## otherwise H-covered Si(001)-2×1, reaction F* + H* → HF(g) (recombinative desorption) at the two atoms of one dimer (Ge-F and Ge-H), 2.36 nm² cell
RPBE//r²SCAN+rVV10 results
remark: r2SCAN+rVV10 missed its lab check on barriers
barrier height: 1.68 eV
reverse activation energy from the adsorbed products: 0.43 eV
energetic span δE, max(E_j − E_i) with state j after state i, desorption included: 1.68 eV

## clean AlN(000-1)-2×2 with Al adatoms, reaction H2O(g) → OH* + H* (dissociative adsorption; OH goes to the Al adatom and H to the N rest atom) at an adatom and the nearest rest atom (bare Al and bare N), 1.00 nm² cell
ωB97M-V//r²SCAN+rVV10 results
remark: r2SCAN+rVV10 missed its lab check on barriers
surface reaction barrier from the adsorbed reactant, E_act: 0.10 eV
ΔE_TS with reactants at infinite separation as reference: -1.42 eV
activation energy of the reverse reaction: 2.43 eV
overall barrier height, largest energy difference between any state and a later, higher one: 0.10 eV

## hydroxylated monoclinic ZrO2(001), with 7.5 bridging OH per nm², reaction O-H* + AlEt3 → O-AlEt2* + C2H6 (first ligand exchange), 1.07 nm² cell
RPBE//r²SCAN+rVV10 results
remark: r2SCAN+rVV10 missed its lab check on barriers
surface reaction barrier from the adsorbed reactant, E_act: 0.17 eV
ΔE_TS with reactants at infinite separation as reference: 0.35 eV
reverse activation energy from the adsorbed products: 1.51 eV
energetic span δE, max(E_j − E_i) with state j after state i, desorption included: 0.35 eV

## bare Pt(111) slab, reaction Hf(NEtMe)4 → C12H31HfN4* + H* (by C-H scission; Hf(NEtMe)4 = tetrakis(ethylmethylamido)hafnium), cell footprint 1.07 nm²
rev-vdW-DF2//r²SCAN+rVV10 results
remark: r2SCAN+rVV10 missed its lab check on barriers; crowded by its periodic images; its electronic state is in doubt
E_TS − E_IS, with the adsorbed state as initial state (IS): 0.70 eV
ΔE‡ relative to the separated reactants: -2.70 eV

## α-cristobalite SiO2(101) with 4.9 single silanols per nm², reaction O-SiMe2(NMe2)* + N2H4 → O-SiMe2(NHNH2)* + HNMe2 (co-reactant's ligand exchange; following O-H* + SiMe2(NMe2)2 → O-SiMe2(NMe2)* + HNMe2; the grafted Si is bonded to one O of the surface), 1.63 nm² cell
ωB97M-V//r²SCAN+rVV10 results
remark: r2SCAN+rVV10 missed its lab check on barriers; a higher saddle may lie on the way
surface reaction barrier from the adsorbed reactant, E_act: 1.31 eV
ΔE_TS with reactants at infinite separation as reference: 0.52 eV
reverse activation energy from the adsorbed products: 0.67 eV

## bare SrO-terminated tetragonal SrTiO3(001), etch step CH3Cl(g) → CH3 (on 1 O and 1 Sr) + Cl (on 2 Sr) (CH3Cl breaking its C-Cl bond), simulation cell with a 1.21 nm² cross-section parallel to the surface
r²SCAN+rVV10 results
remark: not checked against measurements
forward activation barrier starting from the adsorbed reactant: 1.05 eV
saddle-point energy relative to the separated reactants: 0.58 eV
activation energy of the reverse reaction: 2.49 eV

## bare Mo(110) slab, reaction CHO2* → H* + CO2 at a full inhibitor layer of HCOOH (bound by HCOOH → CHO2* + ½ H2; 7.2 per nm²), cell footprint 1.54 nm²
optB88-vdW//r²SCAN+rVV10 results
remark: r2SCAN+rVV10 missed its lab check on layers' densities and losses; a higher saddle may lie on the way
activation energy E_a: 1.57 eV

## β-Ga2O3 (010), clean surface, ligand transfer O* + SO2Cl2 → O-SO2Cl* + Cl*, which hands Cl to a top Ga atom (originally bonded to 3 O), simulation cell with a 1.37 nm² cross-section parallel to the surface
RPBE//r²SCAN+rVV10 results
remark: not checked against measurements; the surface is metastable, as it has a lower form
forward activation barrier starting from the adsorbed reactant: 0.53 eV
saddle-point energy relative to the separated reactants: 0.64 eV
activation energy of the reverse reaction: 2.91 eV
maximum energy climb along the reaction path, from any state to a later one: 0.64 eV

## amorphous Al2O3 with 7.2 OH/nm², reaction O-H* + Ta(NMe2)5 → O-Ta(NMe2)4* + HNMe2 (Ta(NMe2)5 = pentakis(dimethylamido)tantalum), cell footprint 1.11 nm²
r²SCAN+rVV10 results
remark: this method missed its lab check on barriers; crowded by its periodic images; includes a rearrangement of the surface; one patch of a glass that a learned potential made; other bonds change too; the slab has a lower form
E_TS − E_IS, with the adsorbed state as initial state (IS): 0.41 eV

## a-Hf2Si2O5N2, reaction Si-N + H2O → Si-OH + H-N of one molecule with one Si-N bond, on average for 3 bonds taken as representative
r²SCAN on r²SCAN+rVV10 geometries results
remark: barely checked against measurements; a learned potential made the glass; probably about 0.2 eV too low, to judge by coupled cluster on molecules; the search is unsure in glasses with a metal; many such bonds gave no path; at some sites the attacked bond doesn't fully break; includes the molecule's move from another atom, where it may react more easily; at some sites a higher saddle may lie on the way
barrier height from the molecule's lowest-energy configuration adjacent to the bond: 2.71 eV

## otherwise H-passivated 4H-SiC(0001) surface with bilayer-high steps, reaction F* + H* → HF(g) (recombinative desorption) at two neighbouring atoms of a step's edge (C-F and C-H), cell cross-section 2.62 nm² parallel to the surface
rev-vdW-DF2//r²SCAN+rVV10 results
remark: r2SCAN+rVV10 missed its lab check on barriers; a higher saddle may lie on the way; a spin crossing wasn't calculated; other bonds change too; the surface rearranged as it relaxed
barrier height: 3.04 eV

## (111)-oriented germanium in which every top surface atom carries one Br atom, etch step (*Ge)3GeBr + HBr(g) → (*Ge)2GeBr2 + *GeH (HBr breaking the Ge-Ge back bond), computational cell spanning 1.25 nm² in the surface plane
rev-vdW-DF2//r²SCAN+rVV10 results
remark: r2SCAN+rVV10 missed its lab check on barriers
E(TS) − E(adsorbed reactants): 3.11 eV
saddle-point energy relative to the separated-reactant asymptote: 2.91 eV
reverse barrier height: 1.07 eV
ΔE‡_overall (maximum of E_j − E_i with state j after state i): 3.11 eV

## silicon (100) surface in the 2×1 reconstruction with one fluorine atom at each end of every dimer, etch step F2(g) → F (on a further Si) + F (on the site's neighbour Si and the site's own Sn), with the surface's Si-Sn (the named bond) parted (the first reaction of F2 near the Sn-Si back bond of (*Si)2SnF2; once the site has reacted with 1 F2; Sn in place of the reacting Si atom), computational cell spanning 1.18 nm² in the surface plane
HSE06-D3(BJ)//r²SCAN+rVV10 results
remark: r2SCAN+rVV10 missed its lab check on barriers; another bond may react more easily; the saddle may be that of another motion
E(TS) − E(adsorbed reactants): 0.04 eV
saddle-point energy relative to the separated-reactant asymptote: 0.01 eV
reverse barrier height: 5.51 eV
ΔE‡_overall (maximum of E_j − E_i with state j after state i): 0.04 eV

## bare W(110), reaction imidazole → C3H3N2* + H* (by C-H scission), 1.13 nm² cell
RPBE//r²SCAN+rVV10 results
remark: r2SCAN+rVV10 missed its lab check on barriers; a lower path may exist
E_TS − E_IS, with the adsorbed state as initial state (IS): 1.06 eV
ΔE‡ relative to the separated reactants: 0.02 eV

## amorphous Si3N4 with 4.3 F and 4.3 NH per nm², etch step (*N)2SiF2 + CH3F(g) → (*N)SiF3 + *N(CH3) (CH3F breaking the Si-N back bond; once the site has reacted with 1 HF), at the Si that starts bonded to F at 1.58, F at 1.58, N at 1.72 and N at 1.74 Å, whose 1.72 Å bond breaks, 1.16 nm² cell
rev-vdW-DF2//r²SCAN+rVV10 results
remark: r2SCAN+rVV10 missed its lab check on barriers; its edge-sharing tetrahedra may be unusually reactive; one patch of a glass that a learned potential made; one site of one small amorphous model; the surface is metastable, as it has a lower form
E(TS) − E(adsorbed reactants): 2.61 eV
saddle-point energy relative to the separated-reactant asymptote: 2.25 eV
reverse barrier height: 3.16 eV
ΔE‡_overall (maximum of E_j − E_i with state j after state i): 2.61 eV

## wurtzite CoO(0001) with 5.7 bridging OH per nm² (a model of native cobalt oxide), reaction aniline → NHPh* + H* (by N-H scission), cell footprint 1.40 nm²
optB88-vdW//r²SCAN+rVV10 results
remark: r2SCAN+rVV10 missed its lab check on barriers; a lower path may exist; includes a rearrangement of the surface; this method nearly closes the oxide's gap
E_TS − E_IS, with the adsorbed state as initial state (IS): 0.88 eV